## Ca3Ta2O8 (I41/a)
r2SCAN results
average electron effective mass: 8.70 m_e

## La2MgRuO6 (#148)
r2SCAN results
average electron effective mass: 3.80 m_e